{"compound": "SrCaSi4", "space_group": "I-4m2, No. 119", "system": "(100) slab, 8.6 Å film", "method": "r2SCAN meta-GGA", "mean NN distance [Å]": 2.572, "slab thickness between the outermost nuclei [Å]": 6.614, "minimum distance between any two atoms [Å]": 2.306}
{"compound": "Ti4Nb2Mo", "system": "(001) film, about 12 Å thick ({11-20} on the underlying hexagonal axes), with V for the outermost Nb", "method": "DFT (PBEsol)", "mean NN distance [Å]": 2.551, "thickness between the outermost atoms [Å]": 10.29, "substituent–host nearest-neighbor distance in the film [Å]": 2.377}
{"compound": "CoNi3Cu2", "space_group": "P3m1, No. 156", "system": "(11-20) slab, 6.2 Å film", "method": "r2SCAN meta-GGA", "mean NN distance [Å]": 2.385, "slab thickness between the outermost nuclei [Å]": 4.942, "minimum distance between any two atoms [Å]": 2.323}
{"compound": "ZrTaRu", "space_group": "I4mm, No. 107", "system": "(100) slab, 11.1 Å film", "method": "r2SCAN meta-GGA", "mean NN distance [Å]": 2.665, "slab thickness between the outermost nuclei [Å]": 9.771, "minimum distance between any two atoms [Å]": 2.496}
{"compound": "Pt3Si", "space_group": "Pnma", "system": "(001) surface, 11.0 Å film", "method": "r2SCAN meta-GGA", "mean NN distance [Å]": 2.352, "slab thickness between the outermost nuclei [Å]": 9.986, "minimum distance between any two atoms [Å]": 2.278}
{"compound": "Mg6Pd2Zn", "space_group": "P-3m1", "system": "(11-20) surface, 9.2 Å film", "method": "r2SCAN meta-GGA", "mean NN distance [Å]": 2.692, "slab thickness between the outermost nuclei [Å]": 7.407, "minimum distance between any two atoms [Å]": 2.547}
{"compound": "Co2Pt", "system": "(110) film, about 7 Å thick ({100} on the underlying cubic axes), with Ni for the outermost Co", "method": "DFT (PBEsol)", "mean NN distance [Å]": 2.417, "thickness between the outermost atoms [Å]": 5.602, "substituent–host nearest-neighbor distance in the film [Å]": 2.341}
{"compound": "Pd6NiIn5", "space_group": "Immm", "system": "(001) surface, 19.4 Å film", "method": "r2SCAN meta-GGA", "mean NN distance [Å]": 2.724, "slab thickness between the outermost nuclei [Å]": 17.95, "minimum distance between any two atoms [Å]": 2.661}
{"compound": "NaLi2AsO4", "space_group": "Pmn2_1, No. 31", "system": "(110) slab, 8.4 Å film", "method": "HSE06 hybrid DFT", "mean NN distance [Å]": 1.809, "slab thickness between the outermost nuclei [Å]": 7.892, "minimum distance between any two atoms [Å]": 1.675}
{"compound": "LaRhAl2", "system": "(001) film, about 11 Å thick (on the ordered crystal's own axes), with Ga for the outermost Al", "method": "DFT (PBEsol)", "mean NN distance [Å]": 2.583, "thickness between the outermost atoms [Å]": 9.663, "substituent–host nearest-neighbor distance in the film [Å]": 2.526}
{"compound": "TlCuZrSe3", "space_group": "Cmcm, No. 63", "system": "(110) slab, 7.4 Å film", "method": "HSE06 hybrid DFT", "mean NN distance [Å]": 2.534, "slab thickness between the outermost nuclei [Å]": 6.328, "minimum distance between any two atoms [Å]": 2.326}
{"compound": "Pd5Au4Ag2", "space_group": "P-1, No. 2", "system": "(100) slab, 9.5 Å film", "method": "r2SCAN meta-GGA", "mean NN distance [Å]": 2.757, "slab thickness between the outermost nuclei [Å]": 8.902, "minimum distance between any two atoms [Å]": 2.726}
{"compound": "VRuCoGa", "space_group": "F-43m, No. 216", "system": "(110) slab, 6.2 Å film", "method": "r2SCAN meta-GGA", "remark": "doubtful", "mean NN distance [Å]": 2.463, "slab thickness between the outermost nuclei [Å]": 4.606, "minimum distance between any two atoms [Å]": 2.420}
{"compound": "KNaCu2Te2", "space_group": "P-3m1", "system": "(11-20) surface, 8.8 Å film", "method": "r2SCAN meta-GGA", "mean NN distance [Å]": 2.702, "slab thickness between the outermost nuclei [Å]": 7.082, "minimum distance between any two atoms [Å]": 2.428}
{"compound": "Co4PdNi3", "space_group": "C2/m, No. 12", "system": "(010) slab, 3.8 Å film", "method": "r2SCAN meta-GGA", "mean NN distance [Å]": 2.341, "slab thickness between the outermost nuclei [Å]": 2.720, "minimum distance between any two atoms [Å]": 2.222}
{"compound": "Rb2NiS2", "system": "(010) film, about 11 Å thick (on the ordered crystal's own axes), with Te for the outermost S", "method": "DFT (PBEsol)", "mean NN distance [Å]": 2.655, "thickness between the outermost atoms [Å]": 10.57, "substituent–host nearest-neighbor distance in the film [Å]": 2.481}